DFT results

formula; theory; remark; lg(k_des/s⁻¹) at T = 200 °C; lg(k_des/s⁻¹) at T = 300 °C; lg(k_des/s⁻¹) at T = 400 °C
SiCl4/Mo(321); detailed balance with unit sticking on rev-vdW-DF2; "this method missed its lab check on binding energies; some starts fell apart, so it may be short-lived"; 7.9; 9.1; 10.0